Formula	Symmetry	System	Theory	Remark	As 3d binding energy shift with respect to the pristine bulk [eV]
CuAu-I ordered InGaAs₂	P4̄m2, tetragonal	Si substituting for In next to H in an interstitial position (Si_In–Hᵢ), In and Ga in alternate (001) planes (the real alloy is mostly random), charge 0, atom: As with 1 Si at 2.39 Å, 2 Ga at 2.51 to 2.52 Å and 1 In at 2.65 Å, 2.4 Å from the defect	PBEsol ΔSCF on r2SCAN geometries	such values missed their lab check; one k-point can split like atoms by about 0.3 eV	0.23
zinc-blende GaAs	F-43m	B on Ga's site next to Zn on Ga's site, charge -1, atom: As with 1 B at 2.15 Å, 1 Zn at 2.47 Å and 2 Ga at 2.47 Å, 2.1 Å from the defect	HSE06 ΔSCF on r2SCAN geometries	such values missed their lab check; one k-point can split like atoms by about 0.3 eV	-0.31